Computed values

Within r²SCAN, Ti4Ge2N3 (P-3m1) is found to have a ΔHf of -1.36 eV/atom.

Within r²SCAN, Ra₂BaLaPd₄ (P2₁/m, No. 11) is found to have a ΔHf of -0.58 eV/atom.

Within r²SCAN, Hf₇Nb₄₂Ge₂₃ (Pm, No. 6) is found to have a ΔHf of -0.52 eV/atom.

Within r²SCAN+rVV10, AuNb₇S₁₆ (P2/c, No. 13) is found to have a ΔHf of -1.02 eV/atom.

Ca5Pt2 (R-3m) was studied in r²SCAN, where its ΔHf equals -0.56 eV/atom.

Within r²SCAN, YIn₇Ge₇O₂₄(CO₄) (P1, No. 1) is found to have a ΔHf of -1.88 eV/atom.

Within r²SCAN, Ni₉GeIr₄Te₂₅ (P3, No. 143) is found to have a ΔHf of -0.23 eV/atom.

NaHf₂N₃ (P3̄m1, No. 164) was studied in PBEsol, where its ΔHf equals -1.53 eV/atom.

Cu₃Pt₃Ru₄Ir₂O₂₄ (Cmmm, No. 65) was studied in r²SCAN, where its ΔHf equals -0.86 eV/atom.

Li₃LaAs₂ (P3̄m1, No. 164) was studied in r²SCAN, where its ΔHf equals -1.18 eV/atom.

Within r²SCAN, V₁₀FeAl (P3̄m1, No. 164) is found to have a ΔHf of -0.09 eV/atom.

zinc blende beryllium polonide (F4̄3m, No. 216) was studied in r²SCAN+rVV10, where its ΔHf equals -0.12 eV/atom.

Within PBEsol, KZr₂O₂N (P6₃mc, No. 186) is found to have a ΔHf of -2.38 eV/atom.

Th9O10Te8 (I4/mmm) was studied in r²SCAN+rVV10, where its ΔHf equals -3.07 eV/atom.

IrSbP (Pbca, No. 61) was studied in r²SCAN+rVV10, where its ΔHf equals -0.64 eV/atom.

lithium nickel vanadate (Pnma, No. 62) was studied in r²SCAN+U, where its ΔHf equals -2.10 eV/atom.

NdEuON (P4/mmm, No. 123) was studied in r²SCAN, where its ΔHf equals -2.31 eV/atom.

FeIrGaGe (F4̄3m, No. 216) was studied in r²SCAN, where its ΔHf equals -0.07 eV/atom.

RbTa₂O₅F (I4̄m2, No. 119) was studied in r²SCAN, where its ΔHf equals -3.10 eV/atom.

Ni3HgN (Pm-3m) was studied in r²SCAN, where its ΔHf equals -0.02 eV/atom.

Mg₂Sb₄SiBr₈ (P3m1, No. 156) was studied in r²SCAN+rVV10, where its ΔHf equals -0.93 eV/atom.

Rb₄Lu₃BiO₈ (P6₃/mmc, No. 194) was studied in r²SCAN+rVV10, where its ΔHf equals -2.60 eV/atom.

scandium oxyorthosilicate (Pnnm, No. 58) was studied in HSEsol, where its ΔHf equals -3.51 eV/atom.

Within r²SCAN+U, Sr₅CaFe₄O₁₂ (Amm2, No. 38) is found to have a ΔHf of -2.54 eV/atom.